Computed values

Calculations on the recoil ejection of O from the surface of rearranged form of α-cristobalite SiO2(101) with NH2 (kick along the outward normal to the O atom, which has 2 O-Si bonds to the surface and lies 2.29 Å below the highest atom, 1.63 nm² cell at 0 K, one trajectory after a recoil of 12.33 eV) with r2SCAN molecular dynamics yield a change in potential energy ΔU at t = 4.52 fs of 1.78 eV, a change in potential energy ΔU at t = 9.71 fs of 5.20 eV, a change in potential energy ΔU at t = 15.21 fs of 7.60 eV, a change in potential energy ΔU at t = 23.78 fs of 8.90 eV, a change in potential energy ΔU at t = 34.28 fs of 9.61 eV and a change in potential energy ΔU at t = 44.78 fs of 10.04 eV.

Calculations on the recoil ejection of Cl from the surface of H-covered Si(111) (one H on each first-layer Si) after incorporating 1.7 HCl units per nm² of surface (Cl coordinated to 1 Si of the surface and sitting 0.26 Å below the top atom, one run after a 4.911 eV kick straight out along the normal, lateral cell area 1.15 nm², 0 K) with r2SCAN molecular dynamics yield a change in potential energy ΔU at t = 10.28 fs of 0.94 eV, a change in potential energy ΔU at t = 22.83 fs of 2.12 eV, a change in potential energy ΔU at t = 38.23 fs of 3.10 eV, a change in potential energy ΔU at t = 55.83 fs of 3.77 eV and a change in potential energy ΔU at t = 80.03 fs of 4.11 eV.

Calculations on one impact of a neutral 15 eV He atom on clean (100) surface of tungsten (target at 0 K, bombarded at normal incidence, line of incidence 1.45 Å from W in the surface plane and 1.35 Å from W 1.5 Å beneath it, depth zero at the highest host atom, negative on the vacuum side) with r2SCAN molecular dynamics (remark: one trajectory, not a mean) yield a change in potential energy ΔU at t = 0.5 fs of 0.04 eV, a change in potential energy ΔU at t = 2.9 fs of 0.14 eV, a change in potential energy ΔU at t = 5.3 fs of 0.40 eV, a change in potential energy ΔU at t = 7.8 fs of 1.00 eV, a change in potential energy ΔU at t = 10.4 fs of 2.85 eV and a change in potential energy ΔU at t = 13.2 fs of 4.87 eV.

Calculations on the recoil ejection of O from the surface of initially bare TiN(100), then modified (N replaced by 2 O: 5.6 per nm²) (single trajectory, O bonded to 2 Ti atoms of the slab and 0.02 Å lower than the highest atom, given 11.93 eV of kinetic energy along the outward normal, 0.71 nm² supercell, T = 0 K) with r2SCAN molecular dynamics yield a change in potential energy ΔU at t = 4.6 fs of 1.62 eV, a change in potential energy ΔU at t = 9.68 fs of 3.68 eV, a change in potential energy ΔU at t = 14.42 fs of 4.89 eV, a change in potential energy ΔU at t = 20.62 fs of 5.80 eV, a change in potential energy ΔU at t = 27.34 fs of 6.47 eV and a change in potential energy ΔU at t = 34.65 fs of 7.00 eV.